DFT results

The (0001) surface of Tm3N2 in P-3m1 was studied in r²SCAN+rVV10, where its work function equals 4.26 eV.